Relaxed structures from a DFT study of C on O's site next to N on O's site in ZrO2 (P21/c); on the O site with 4 Zr at a mean 2.21 Å and the O site with 3 Zr at a mean 2.09 Å

They can include metastable forms, forms that only their symmetry keeps from distorting, and reference structures, such as a clean host or a free molecule. Many lattices were held, and may come from another functional. Learned potentials proposed many of the starting structures, and made any amorphous part.

A supercell with the defect (1 C, 1 N, 94 O and 48 Zr atoms, net moment 1 μB), relaxed in HSE06:
144
Lattice="-4.2917 -10.4497 -5.2508 4.2917 -10.4497 5.2508 -11.1685 5.2249 5.2802" pbc="T T T"
Zr -3.471 -10.267 -3.779
O -4.978 -9.128 -2.774
O -4.493 -6.578 -2.504
O -4.508 -11.81 -2.412
O -2.651 -9.556 -1.873
O -2.58 -14.758 -1.837
O -7.778 -9.532 -1.808
O -2.581 -4.292 -1.825
Zr -6.071 -10.662 -1.475
Zr -6.064 -5.453 -1.525
Zr -8.98 -8.051 -1.076
Zr -3.813 -8.071 -1.114
Zr -3.789 -13.303 -1.045
O -2.11 -17.377 -0.791
O -2.111 -12.154 -0.758
O -12.485 -6.915 -0.769
O -7.268 -6.933 -0.775
O -2.118 -6.939 -0.778
O -7.256 -12.152 -0.745
N -1.521 -1.72 -0.648
O -0.209 -19.522 -0.176
O -5.37 -3.942 -0.154
O -5.374 -14.412 -0.074
O -0.226 -14.388 -0.12
O -10.55 -9.172 -0.104
O -5.38 -9.17 -0.114
O -0.243 -9.201 -0.132
O -0.211 -4.078 -0.075
O -10.535 -3.958 -0.095
C -0.328 -1.31 -0.028
O -10.116 -6.497 0.141
O -4.935 -6.494 0.121
O -4.928 -11.718 0.181
O -3.029 -13.971 0.823
O -3.048 -8.754 0.782
O -8.204 -8.734 0.811
O -13.36 -3.541 0.803
O -8.198 -3.509 0.817
O -3.116 -3.525 0.782
Zr -1.329 -18.057 1.086
Zr -6.488 -12.836 1.139
Zr -1.316 -12.845 1.119
Zr -11.689 -7.619 1.111
Zr -6.496 -7.619 1.107
Zr -1.346 -7.628 1.115
Zr -11.663 -2.403 1.137
Zr -6.485 -2.385 1.108
Zr -1.427 -2.494 1.354
Zr 0.925 -15.443 1.522
Zr 0.885 -10.228 1.497
Zr -9.41 -5.006 1.543
Zr -4.264 -5.034 1.533
Zr 0.92 -5.032 1.527
Zr -4.255 -15.458 1.559
Zr -9.403 -10.22 1.551
Zr -4.23 -10.234 1.55
Zr -4.239 0.229 1.555
O -2.536 -16.571 1.843
O -7.698 -6.125 1.838
O -7.686 -0.887 1.839
O -7.694 -11.351 1.872
O -2.511 -11.355 1.861
O -12.926 -6.155 1.852
O -2.538 -6.131 1.854
O -2.611 -0.946 1.938
O -5.812 -14.328 2.542
O -0.625 -14.329 2.523
O -10.966 -9.095 2.524
O -5.804 -9.11 2.518
O -0.679 -9.12 2.503
O -10.978 -3.887 2.528
O -5.803 -3.893 2.49
O -5.817 1.343 2.522
O -0.623 -3.965 2.598
O -5.357 -6.574 2.743
O -5.362 -17.018 2.774
O -10.501 -11.763 2.768
O -5.354 -11.788 2.79
O -0.152 -11.8 2.773
O -10.553 -6.558 2.76
O -0.208 -6.59 2.766
O -10.514 -1.348 2.784
O -5.374 -1.345 2.759
O -8.626 -14.762 3.412
O -3.479 -14.776 3.438
O -3.468 -9.558 3.437
O -8.634 -9.545 3.439
O 1.639 -9.547 3.398
O -8.641 -4.338 3.431
O -3.448 -4.299 3.405
O -8.651 0.899 3.436
Zr -1.748 -10.678 3.742
Zr -12.116 -5.448 3.733
Zr -6.926 -5.446 3.726
Zr -6.935 -0.208 3.735
Zr -6.946 -15.897 3.753
Zr -12.062 -10.66 3.759
Zr -6.918 -10.66 3.752
Zr -1.765 -5.464 3.759
Zr -12.063 -0.246 3.779
Zr -4.666 -2.828 4.149
Zr -4.677 -13.282 4.182
Zr 0.515 -13.308 4.179
Zr -9.789 -13.249 4.164
Zr -4.675 -8.065 4.163
Zr 0.474 -8.061 4.162
Zr -9.835 -8.047 4.167
Zr -9.839 -2.847 4.177
Zr -9.908 2.383 4.161
O -2.951 -12.165 4.481
O -8.11 -12.145 4.504
O -8.115 -6.946 4.458
O -2.974 -6.945 4.476
O -8.125 -1.714 4.461
O -1.091 -9.181 5.143
O -6.223 -3.95 5.102
O -6.241 -9.176 5.151
O -5.779 -6.49 5.344
O -10.931 -11.679 5.4
O -5.79 -11.722 5.41
O -0.587 -11.72 5.381
O -10.945 -6.501 5.397
O -0.638 -6.502 5.395
O -10.932 -1.339 5.421
O -5.785 -1.256 5.38
O 1.254 -8.746 6.045
O -3.89 -3.51 6.032
O -9.088 1.711 6.05
O -9.058 -8.733 6.061
O -3.917 -8.731 6.061
O -9.055 -3.514 6.059
Zr -7.346 -2.362 6.334
Zr -7.347 -7.6 6.361
Zr -2.2 -7.627 6.368
Zr -5.066 -5.012 6.744
Zr -5.111 -10.227 6.801
O -8.562 -6.103 7.04
O -8.561 -11.36 7.126
O -3.369 -6.111 7.087
O -8.536 -0.899 7.105
O -6.599 -3.815 7.694
O -6.691 -9.103 7.784
O -6.167 -6.544 7.926
Zr -7.711 -5.255 8.819
